Within r2SCAN meta-GGA, Ruddlesden-Popper barium orthostannate ([110] axis strained uniaxially by +1%) is found to have a lowest photon energy hν with α ≥ 10 μm⁻¹ of 4.566 eV, a 589 nm reflectivity of 11.88 %, an index of refraction at 589 nm of 2.052, a 589 nm extinction coefficient of 0.000, an index of refraction at 193 nm of 2.510 and a 193 nm extinction coefficient of 0.803.